Computed values

| formula | space group | case | theory | remark | classical hole trapping barrier from configuration-coordinate potential energy curves, defect charge -1 before capture [eV] |
|---|---|---|---|---|---|
| monoclinic HfO2 | P21/c | Sr on Hf's site, net spin 0 μB at charge 0 and 1 μB at charge -1, in a metastable form at charge 0 | HISS | one charge is never the lowest (negative U); the host also self-traps holes; such barriers missed their lab check, and real ones can be far lower | 0.24 |